{"compound": "tetragonal Li2PbZnO4", "space_group": "I-4, no. 82", "method": "r2SCAN+rVV10", "ρ_calc [g/cc]": 6.01, "formation energy with respect to competing phases [meV/atom]": 43, "crystal binding energy relative to isolated atoms [eV atom⁻¹]": 4.02}
{"compound": "Li3TaO4", "space_group": "C2/m", "method": "r2SCAN+rVV10", "ρ_calc [g/cc]": 6.09, "formation energy with respect to competing phases [meV/atom]": -33, "crystal binding energy relative to isolated atoms [eV atom⁻¹]": 5.82}
{"compound": "BaPbOI2", "space_group": "C2/m", "method": "r2SCAN+rVV10", "ρ_calc [g/cc]": 6.07, "formation energy with respect to competing phases [meV/atom]": 18, "crystal binding energy relative to isolated atoms [eV atom⁻¹]": 3.98}
{"compound": "tetragonal ThCu2Si2(116) slab", "space_group": "I4/mmm, no. 139", "method": "r²SCAN", "work function [eV]": 3.90}
{"compound": "tetragonal SnBr2F2(001) slab", "space_group": "P4/mmm, no. 123", "method": "rev-vdW-DF2", "ionization potential (IP) [eV]": 7.16}
{"compound": "tetragonal SrAl2S4", "space_group": "I422, no. 97", "method": "r²SCAN", "ρ_calc [g/cc]": 2.71, "formation energy with respect to competing phases [meV/atom]": 27, "crystal binding energy relative to isolated atoms [eV atom⁻¹]": 4.65}
{"compound": "tetragonal CsScRh5As2(001) slab", "space_group": "P4/mmm, no. 123", "method": "GGA-PBE", "work function [eV]": 1.26}
{"compound": "cubic SrHfO3", "space_group": "Pm-3m, no. 221", "experimental value": "SrHfO3 (monoclinic): formation enthalpy = -1783.6 kJ/mol (298 K)", "method": "r²SCAN", "E_form [eV atom⁻¹]": -3.61}
{"compound": "CH2-bridged Si dimer with H on the left atom and Br on the right", "method": "r2SCAN ΔSCF with a full core hole", "Si 2p core-level shift of the right atom [eV]": 1.11}
{"compound": "rhombohedral K3Ba5Au10Sn2", "space_group": "R-3m, no. 166", "system": "no spin", "method": "GGA-PBE", "E_form [eV atom⁻¹]": -0.61}
{"compound": "triclinic RaSeS", "space_group": "P-1, no. 2", "method": "HSE06", "calculated bandgap [eV]": 1.79}
{"compound": "H in Rh with 8 ppm of Ir impurities (+1.2 GPa, 135 °C)", "method": "PBE with harmonic transition-state theory and trapping", "remark": "positive pressure is hydrostatic tension", "log10 of the apparent diffusion coefficient in m²/s": -12.18}
{"compound": "beta-ZrNI", "method": "vdW-DF3-opt2", "volume [A^3/atom]": 20.9}
{"compound": "H3C–Si–NH–Si–CCH dimers at +1.5% strain", "method": "GGA-PBE", "strain and crowding energy E_strain+crowding [eV per dimer]": 0.64, "IP [eV]": 3.38}
{"compound": "hexagonal Sr2MnFeO6", "space_group": "P63/mmc, no. 194", "method": "r2SCAN+U", "ρ_calc [g/cc]": 5.49, "formation energy with respect to competing phases [meV/atom]": 9, "total DOS at the Fermi energy [per eV per atom]": 0.08}
{"compound": "orthorhombic ThRuB2(100) slab", "space_group": "Pnma, no. 62", "method": "GGA-PBE", "work function [eV]": 3.91}
{"compound": "hexagonal Nd2ZrC2Se", "space_group": "P63/mmc, no. 194", "method": "r²SCAN", "K0 [GPa]": 122}
{"compound": "cubic Li2RuGe", "space_group": "F-43m, no. 216", "method": "r²SCAN", "net magnetization [μB/atom]": 0.00}
{"compound": "δ′-LiAl3", "space_group": "Pm-3m", "method": "r2SCAN+rVV10", "ρ_calc [g/cc]": 2.29, "formation energy with respect to competing phases [meV/atom]": 14, "crystal binding energy relative to isolated atoms [eV atom⁻¹]": 3.29, "total DOS at the Fermi energy [per eV per atom]": 0.30}
{"compound": "tetragonal TiO2", "space_group": "P42/nmc, no. 137", "experimental value": "TiO2 (phase not stated): formation enthalpy = -909 kJ/mol (298 K)", "method": "r2SCAN+rVV10", "E_form [eV atom⁻¹]": -3.27}
{"compound": "Al2TeSe", "space_group": "P-3m1", "method": "r2SCAN+D4", "net magnetization [μB/atom]": 0.00}
{"compound": "monoclinic Tl2Re3Se6", "space_group": "C2/c, no. 15", "method": "r2SCANh", "net magnetization [μB/atom]": 0.00}
{"compound": "trigonal NiSi3As", "space_group": "P-3m1, no. 164", "method": "r²SCAN", "ρ_calc [g/cc]": 4.13, "crystal binding energy relative to isolated atoms [eV atom⁻¹]": 4.54, "total DOS at the Fermi energy [per eV per atom]": 0.121}
{"compound": "hexagonal KAs4O6I", "space_group": "P6/mmm, no. 191", "method": "HSE06", "calculated bandgap [eV]": 3.63}
{"compound": "cubic ZrPtZn2(111) slab", "space_group": "Fm-3m, no. 225", "method": "r²SCAN", "specific surface energy [J m⁻²]": 1.77}
{"compound": "orthorhombic ZrGeSi", "space_group": "Cmcm, no. 63", "system": "no spin", "method": "r²SCAN", "E_form [eV atom⁻¹]": -0.63}
{"compound": "orthorhombic LaScS3", "space_group": "Pnma, no. 62", "method": "HSE06", "calculated bandgap [eV]": 2.79}
{"compound": "monoclinic Sr2SnF6", "space_group": "C2/m, no. 12", "method": "PET-MAD corrected by r2SCAN+rVV10, by classical dynamics", "log₁₀ D*_F (800 K, perfect crystal, MD with DFT-corrected potential, value or upper limit) [cm²/s]": -5.35, "logarithm of the fluorine ion conductivity (or its upper limit) in the pristine crystal at 800 K [log₁₀ of S/cm]": -0.07}
{"compound": "ThCr2Si2-type BaRh2As2", "space_group": "I4/mmm", "method": "r²SCAN", "net magnetization [μB/atom]": 0.00}
{"compound": "tetragonal YRh2Si2", "space_group": "I4/mmm, no. 139", "method": "r²SCAN", "ρ_calc [g/cc]": 7.18, "formation energy with respect to competing phases [meV/atom]": -103, "crystal binding energy relative to isolated atoms [eV atom⁻¹]": 6.06, "total DOS at the Fermi energy [per eV per atom]": 0.45}
{"compound": "B-doped diamond (C) with a dopant concentration of 10^17.5 cm⁻³, annealed at 600 °C after growth at 800 °C and a hydrogen pressure of 10^−1 bar", "method": "HSE06 (33% exact exchange in cubic BN) defect energies in mass action", "remark": "hydrogen from H2 or its compound with the anion, whichever gives it the lower chemical potential", "log10 of the hole concentration in cm⁻³": 15.82, "common logarithm of the solubility per cubic centimeter": 17.10, "dopant supersaturation [eV]": 0.163}
{"compound": "hexagonal TmPtP", "space_group": "P-6m2, no. 187", "method": "r²SCAN", "remark": "4f moments left out", "net magnetization [μB/atom]": 0.00}